DFT results

[DFT-r2SCAN] O vacancy near the interface of HfO2/SiO2 on Si(001), 1.1 Å into the amorphous SiO2 from interface 1, the upper (001) face of Si against SiO2, total charge 0, reaction: Si-Si + HF → Si-F + H-Si (remark: one path at one site in one model; may include a change elsewhere in the stack; not checked against measurements): Ea (forward) = 0.88 eV, reverse reaction barrier = 3.42 eV, EFS − EIS = -2.53 eV
[r²SCAN+rVV10] O vacancy near the amorphous SiO2/amorphous InGaZnO4 interface (model 2), 1.8 Å into the amorphous SiO2 from interface 2, total charge 0, reaction: the O vacancy + H2 → 2 H on its cations (remark: one path at one site in one model; not checked against measurements): Ea (forward) = 1.68 eV, reverse reaction barrier = 1.94 eV, EFS − EIS = -0.26 eV